Simulation summary

Cu2FeRh3O7 [No. 2] by r2SCAN+U → net magnetic moment per magnetic atom with unconstrained spin directions 0.00 μ_B
YCu3AlTc3O12 [No. 148] by r2SCAN+U → net magnetic moment per magnetic atom with unconstrained spin directions 0.41 μ_B
CuRuO2 [No. 11] by r2SCAN+U → net magnetic moment per magnetic atom with unconstrained spin directions 0.00 μ_B
La3Mn2Os3O14 [No. 5] by r2SCAN+U → net magnetic moment per magnetic atom with unconstrained spin directions 0.00 μ_B